Simulation summary

| crystal | space group | system | method | energy relative to the unstrained cell [meV/atom] | mean in-plane stress, positive in tension [GPa] |
|---|---|---|---|---|---|
| Sb$_2$S$_3$ (antimony(III) sulfide) | C2/m | +1.5% biaxial strain parallel to (001) | vdW-DF-C09 | 2.514 | 1.087 |
| La2AlLuO6 | Pm | -0.8% biaxial strain in the (001) plane | DFT (PBE) | 0.739 | -0.897 |
| LuCu6Al6 | Immm | +1.6% biaxial strain in the (001) plane | PET-OMat-S (machine-learned potential) | 5.047 | 3.405 |
| Se (elemental selenium) | P3$_1$21 | -2.4% biaxial strain parallel to (0001) | SevenNet-l3i5+D3(BJ) (machine-learned potential) | 3.570 | -0.970 |